DFT results

InBP2 (space group R3m), on the lattice of GaBP2
functional: PBE
avg. NN distance rNN: 2.050 Å
average distance from the In site to its 4 nearest neighbors: 2.366 Å

Co2PtNi (space group C2/m), +3.6% biaxial strain in the (001) plane, other dimensions held
functional: PBEsol
avg. NN distance rNN: 2.524 Å
shortest Co nearest-neighbour distance: 2.482 Å
maximum distance from Co to its first-shell neighbors: 2.686 Å

β-NaFeO2-type ZnGeN2, +3% biaxial strain in the (001) plane, other dimensions held
functional: PBEsol
avg. NN distance rNN: 1.934 Å
shortest Ge nearest-neighbour distance: 1.886 Å
maximum distance from Ge to its first-shell neighbors: 1.905 Å

In2Al2N3P (space group Pmm2), +2.25% biaxial strain in the (001) plane, other dimensions held
functional: r²SCAN
avg. NN distance rNN: 2.082 Å
shortest N nearest-neighbour distance: 1.965 Å
maximum distance from N to its first-shell neighbors: 2.225 Å